DFT results

We ran RPBE on Mg on Al's site in CuAl in C2/m (the 4i Al site whose nearest neighbor is Cu at 2.43 Å, cell with β = 125°) (remark: not checked against measurements) and found that its E_f − E_f,min for Mg sites, Cu-rich limit bounded by zero native defect formation energy is 0.00 eV, its E_f − E_f,min for Mg sites, Al-rich limit bounded by zero native defect formation energy is 0.00 eV and its defect formation energy relative to the lowest-energy Mg site, with chemical potentials halfway between their extremes is 0.00 eV.